DFT results

DFT (PBEsol) run on Ni4SiGe3 [Pm, No. 6], -2.4% biaxial strain in the (100) plane, other dimensions held finished: electronic density of states near the Fermi level (within about 0.2 eV) = 0.250 states/eV per atom, strain energy E_s = 18.36 meV/atom, direction-averaged in-plane stress σ_ip (positive for tension) = -9.637 GPa
PW91 run on rock-salt lead monotelluride finished: calculated smallest valence-to-conduction band gap at the same k-point = 0.697 eV; vs experiment: smallest direct gap 0.32 eV (rocksalt, 300 K)
DFT (PBEsol) run on PdSeO3, sheet, +1.5% biaxial strain in its plane finished: calculated energy gap = 1.23 eV
DFT-LDA run on Cd2ZnS3 [P3m1, No. 156] finished: elastic stiffness coefficient c33 = 122.8 GPa, elastic stiffness coefficient c44 = 18.82 GPa, VRH Poisson's ratio = 0.356, v_L (polycrystal) = 4.537 km/s, isotropic aggregate V_S = 2.144 km/s, Θ_D (elastic) = 254.8 K
DFT (PBEsol) run on WZ aluminium arsenide, -1% biaxial strain in the (10-10) plane finished: c-axis lattice parameter = 6.527 Å, calculated density = 3.734 g/cc, average nearest-neighbor distance ⟨d_NN⟩ = 2.448 Å, shortest As–neighbor distance in the first coordination shell = 2.448 Å, longest As–neighbour distance in the first coordination sphere = 2.455 Å, perpendicular strain ε_⊥ along the (10-10) normal = 0.699 %; vs experiment: unstrained AlAs (phase not stated): density 3760 kg/m³, or 3.76 g/cm³ (4 K)
HSE06@PBE run on Ca5ZnO6 [P-3m1, No. 164] finished: calculated smallest valence-to-conduction band gap at the same k-point = 5.247 eV
DFT (PBE) run on V5B2As [I4/mcm, No. 140] finished: average volume per atom = 11.4 Å³ per atom
PBE+D3(BJ) run on ZrCl4 (zirconium chloride) [P2/c, No. 13], -0.75% biaxial strain in the (010) plane finished: ε(0) = 6.1
MACE-MPA-0 (machine-learned potential) run on Mn4GaAlC2 [P-6m2] finished: Hill-averaged shear modulus G_H = 83.75 GPa, E_Hill = 204.9 GPa, elastic stiffness coefficient c11 = 254.1 GPa, elastic stiffness coefficient c12 = 63.92 GPa, elastic stiffness coefficient c13 = 68.84 GPa, elastic stiffness coefficient c33 = 203.3 GPa
DFT (PBE) run on NiAs-type molybdenum mononitride [P63/mmc, No. 194] (remark: without LO-TO splitting) finished: highest-frequency Γ mode without LO–TO splitting = 605 cm⁻¹
MACE-MPA-0 (machine-learned potential) run on ZrRuNiSi2 [I-4m2, No. 119] finished: lowest zone-center optical phonon frequency (negative if imaginary) = 122.5 cm⁻¹
r2SCAN meta-GGA run on Hf3NbO8 [Pm-3m], -1.5% biaxial strain in the (001) plane finished: calculated density = 10.15 g/cc, average nearest-neighbor distance ⟨d_NN⟩ = 2.155 Å, shortest Hf–neighbor distance in the first coordination shell = 2.158 Å, longest Hf–neighbour distance in the first coordination sphere = 2.161 Å, perpendicular strain ε_⊥ along the (001) normal = 0.727 %
SevenNet-l3i5 (machine-learned potential) run on SrSnN2 [P4/nmm], at 20 GPa finished: average volume per atom = 14.5 Å³ per atom
DFT (PBE) run on cubic monostrontium ruthenate, at 3 GPa (remark: not the ground state) finished: electronic density of states near the Fermi level (within about 0.2 eV) = 0.417 states/eV per atom, spin polarisation near the Fermi level = -7.13 %, largest local magnetic moment (spin contribution) = 1.067 μ_B; vs experiment: SrRuO3 (perovskite, Pnma) at ambient pressure: ordered moment 1.4 μB (for Ru, neutron diffraction)
DFT-LDA run on AuAlTeSe [P4/nmm, No. 129], -1.5% biaxial strain in the (001) plane, other dimensions held finished: calculated energy gap = 0.00 eV
HSE06 hybrid DFT run on Li3Te4NbO12 [P1, No. 1] finished: calculated smallest valence-to-conduction band gap at the same k-point = 4.274 eV
PET-OMAD-S (machine-learned potential) run on CdZnSSe [P3m1, No. 156], -1% biaxial strain in the (0001) plane finished: strain energy E_s = 1.427 meV/atom, direction-averaged in-plane stress σ_ip (positive for tension) = -0.995 GPa
DFT-LDA run on HfZrGe2O8 [Pmm2, No. 25] finished: average electron effective mass = 0.26 m₀
WC run on NbZrN2 [P-6m2, No. 187] finished: electronic density of states near the Fermi level (within about 0.2 eV) = 0.373 states/eV per atom
DFT (PBE) run on WTaAg2 [Imm2, No. 44] finished: calculated energy gap = 0.00 eV
r2SCAN meta-GGA run on GaBP2 [P-4m2] finished: E_form = -0.25 eV atom⁻¹
DFT (PBEsol) run on PbSnSSe [Amm2, No. 38] finished: calculated energy gap = 0.49 eV
PET-OMat-S (machine-learned potential) run on Mg3HgSeTe3 [R3m, No. 160] (remark: without LO-TO splitting) finished: highest-frequency Γ mode without LO–TO splitting = 269 cm⁻¹
MACE-MPA-0 (machine-learned potential) run on Ni3Pd [Fm-3m, No. 225], at 4 GPa finished: lowest zone-center optical phonon frequency (negative if imaginary) = 167.8 cm⁻¹